First-principles data

- wurtzite gallium(III) nitride, defect pair of scandium incorporated on the gallium sublattice and lithium incorporated on the gallium sublattice, charge -1, spin 1/2, about C1 symmetry, nucleus: Ga with 4 N at 1.94 to 1.95 Å, 3.51 Å from the atom with the most spin: HSE06 (remark: the isotropic part lacks core polarization) gallium-69 contact hyperfine constant -9.84 MHz, axial hyperfine coupling constant b of ⁶⁹Ga (with A∥ = a + 2b) 0.47 MHz
- 3C-gallium(III) phosphide, defect pair of a hydrogen interstitial and magnesium incorporated on the gallium sublattice, charge -1, spin 1/2, about Cs symmetry, nucleus: Ga with 4 P at 2.34 to 2.37 Å and 1 H at 2.61 Å, 3.88 Å from the atom with the most spin, mean of 2 alike: DD-PBE0 on HSE06 geometries (remark: this charge is never the stable one; the isotropic part lacks core polarization) gallium-69 contact hyperfine constant 143 MHz, axial hyperfine coupling constant b of ⁶⁹Ga (with A∥ = a + 2b) 1.47 MHz
- zinc-blende gallium(III) arsenide [F-43m], tin incorporated on the arsenic sublattice, charge 0, spin 1/2, about C1 symmetry, nucleus: Ga with 3 As at 2.45 to 2.46 Å and 1 Sn at 2.54 Å, 2.54 Å from the atom with the most spin: r²SCAN on HSE06 geometries (remark: probably depends on the cell's size; sensitive to the k-mesh; rough, as it's sensitive to the k-mesh; the isotropic part lacks core polarization; in a test radical the isotropic part was over 25% off the all-electron value) gallium-69 contact hyperfine constant -33.2 MHz, axial hyperfine coupling constant b of ⁶⁹Ga (with A∥ = a + 2b) -1.05 MHz
- beta-gallia, defect pair of nitrogen incorporated on the oxygen sublattice and magnesium incorporated on the gallium sublattice, charge +3, spin 1/2, on the O site with 3 Ga at a mean 1.91 Å and the Ga site with 6 O at a mean 2.00 Å, about C1 symmetry, nucleus: Ga with 6 O at 1.89 to 2.25 Å, 3.01 Å from the atom with the most spin: r²SCAN on HSE06 geometries (remark: the isotropic part lacks core polarization; in a test radical the isotropic part was over 25% off the all-electron value) gallium-69 contact hyperfine constant 9.06 MHz, axial hyperfine coupling constant b of ⁶⁹Ga (with A∥ = a + 2b) 1.00 MHz